DFT results

e + GeH3(SiH3) → SiH3 + GeH3+ + 2e (dissociative ionization, gas phase) by PBE0-D3(BJ)//ωB97X-D3(BJ) (remark: not checked against measurements) => reaction threshold energy from thermochemistry at 0 K 11.06 eV
gas-phase dissociative electron attachment e⁻ + ZrCl4(py) → ZrCl3(py)⁻ (rearranged) + Cl, py: pyridine by ωB97M-V//ωB97X-D3(BJ) (remark: not checked against measurements) => reaction threshold energy from thermochemistry at 0 K 2.46 eV
HONH + H⁺ + 2e⁻ channel in the electron ionization of gas-phase NH2OH, parent molecule: hydroxylamine by CCSD(T)//ωB97X-D3(BJ) => reaction threshold energy from thermochemistry at 0 K 17.18 eV
gas-phase dissociative ionization e⁻ + SiH2Et2 → SiHEt2 + H⁺ + 2 e⁻ by CCSD(T)//ωB97X-D3(BJ) (remark: not checked against measurements) => reaction threshold energy from thermochemistry at 0 K 17.57 eV